| Compound | Space group | Case | Theory | Remark | Result |
|---|---|---|---|---|---|
| wurtzite CdSe | P63mc | H on Se's site | DD-RSH-CAM | this method missed its lab check | highest stable charge 1 e; lowest stable charge 0.00 e |
| gaseous CH3I | - | - | PBE0-D3(BJ) | - | C-H distance (centre to ligand) 1.085 Å; C-I distance (centre to ligand) 2.129 Å; intrinsic atomic orbital charge on the central C -0.66 e; Bader charge on the central C -0.17 e |